Simulation summary

| Formula | Symmetry | Case | Functional | DOS near EF (about ±0.2 eV) [states/eV per atom] |
|---|---|---|---|---|
| CaPd2Ge2 | I4/mmm | - | DFT-LDA | 0.522 |
| IrCoAl2 | - | (110)-oriented film, around 8 angstroms thick, outermost aluminum swapped out for titanium | LDA (VWN) | 0.785 |